(112̄0) hexagonal CaFCl surface (P6₃/mmc), 3.9 Å thick film
functional: PBE+D3(BJ)
remark: doubtful: it includes the strain energy of another functional's geometry
surface energy per unit area: 0.6 J/m2

ZrGeO4 (I41/a), (001) surface, 10.5 Å film
functional: PBEsol
surface energy per unit area: 1.1 J/m2